Simulation summary

Formula & Symmetry & System & Theory & Computed energy gap [eV] & measured \\
\hline
CsCl-type NiMn & - & [111] axis strained uniaxially by +3% & r2SCAN+rVV10 & 0.00 & unstrained NiMn (L1_0, P4/mmm): band gap 0 eV (a metal, no gap) \\
In$_7$N$_3$As$_3$Sb & Imm2, #44 & - & HSEsol & 0.00 & - \\
Ag$_2$NiAl$_3$ & P4/mmm, #123 & - & HSE06 & 0.00 & - \\
Al$_6$P$_5$As & P-4m2, #115 & fixed Ga$_6$P$_5$As cell & B3PW91 & 2.57 & - \\